Q: What does DFT-LDA give for Mg-doped antipolar orthorhombic Pbca HfO₂ with 3.12% Mg on the cation sites and 1.56% charge-compensating O vacancies on the O sites (in-plane lattice fixed to the polar phase's (001) plane at -2% biaxial strain, most stable orientation of this phase, one Hf₃₁MgO₆₃ special quasirandom structure) (remark: not checked against measurements)?
A: The energy referenced to the polar Pca21 film is -47.6 meV per formula unit.

Q: What does r2SCAN+rVV10 give for Ca₄Zr₃O₁₀ (Ruddlesden-Popper) (fully relaxed, space group P21/c, axes of the ideal Ruddlesden-Popper cell with a ≤ b) (remark: not checked against measurements; the Ruddlesden-Popper cell can't hold tilts that may lower it)?
A: The mean metal–anion–metal bridging angle between octahedra is 145.5 ° and the largest cell-angle deviation Δθ_max from 90° is 1.8 °.

Q: What does transition-state theory on CCSD(T)//PBE0-D3(BJ) with Lindemann falloff give for the gas-phase reaction Zn(C2H5)F → ZnHF + C2H4 (remark: the same calculation in ωB97M-V missed its lab check on main-group rates)?
A: The lg(k/s⁻¹) at 300 °C in 100 Pa of N₂ is -8.1.

Task: estimate the r2SCAN+rVV10 result for the polar Pca2₁ phase of ZrO₂ with 6.25 cat.% Cd and compensating vacancies on 3.12% of O sites (zero pressure, one Zr₃₀Cd₂O₆₂ SQS).
Answer: ρ 6.010 g/cm³ and ω_eff of the polar phonons 301 cm^-1

Q: What does r2SCAN+rVV10 give for wurtzite Al₀.₆₇Sc₀.₃₃N(0001) sandwiched between short-circuited Ti-terminated TiB₂(0001) electrodes (8 cation planes thick, ordered alloy with zigzag chains of the rarer cation, AlB2-type TiB2 strained to fit the film, abrupt single-domain model, planes counted from the interface that the polarization points away from) (remark: not checked against measurements; the electrode is strained by up to 6.8%)?
A: The out-of-plane polar displacement of cations relative to anions in cation layer 1 is 0.65 Å, the out-of-plane polar displacement of cations relative to anions in cation layer 2 is 0.53 Å, the out-of-plane polar displacement of cations relative to anions in cation layer 3 is 0.54 Å, the out-of-plane polar displacement of cations relative to anions in cation layer 4 is 0.54 Å, the out-of-plane polar displacement of cations relative to anions in cation layer 5 is 0.55 Å and the out-of-plane polar displacement of cations relative to anions in cation layer 6 is 0.54 Å.

Q: What does HSE06 hybrid DFT give for arsenic on the nitrogen site in monoclinic YAl₃N₄ in Cm (alloy with ordered site occupancy, 2a crystallographic site with 4 adjacent aluminum atoms, 2.02 Å away on average) (remark: a lower state may be missing; the host's gap may be too narrow)?
A: The (+2/+3) charge transition level above the VBM is 0.44 eV, the (+2/+3) charge transition level below the CBM is 3.30 eV, the (0/+2) charge transition level above the VBM is 0.84 eV and the (0/+2) charge transition level below the CBM is 2.90 eV.

Q: What does optB88-vdW on rev-vdW-DF2 geometries give for an ordered monolayer of the sulfonic acid C8H18O3S (R-SO3H → RSO3* + ½ H2, R = octyl) on (0001) face of bare cobalt (4.76 molecules per square nanometre, with 1 in the computational cell) (remark: not checked against measurements; uncertain by about 0.2 μB)?
A: The change in spin moment of the ferromagnetic slab upon adsorption is 0.1 μB per molecule.

Q: What does ωB97M-V/SMD//B3LYP-D4 give for Ge(GeH₃)₃-H oxidation at the Ge-H bond (Ge cluster model, oxidant: H₂O₂, solvent: water) (concerted oxidation with 3 additional explicit waters, etchant concentration 1 mol L⁻¹) (remark: this method missed its lab check; the change with temperature is unreliable; B3LYP-D4 and ωB97M-V disagree, so the saddle may be misplaced; probably too high, as this functional overestimates saddles with a long O-O bond; ωB97M-V's barriers for Ge and SiGe are far above those from measured etch rates)?
A: The largest free energy barrier at 80 °C measured from the reactants or any preceding minimum is 161.6 kJ/mol and the log10(k_Eyring/s⁻¹) per bond at 80 °C with 1 mol/L etchant is -11.0.